Computed values

crystal & system & theory & ETS − E(gas-phase reactant) [eV] & transition-state energy relative to that on the clean surface, both referenced to the gas phase [eV] \\
\hline
Ir(Me-amd)(CO)₂* → Ir(CH₃NC(CH₃)NCH₂)(CO)₂* + H* on Ir(111) with 7.4 O nm⁻² preadsorbed & 1.61 nm² cell, Me-amd: N,N'-dimethylacetamidinate & RPBE//rev-vdW-DF2 & 0.88 & 1.07 \\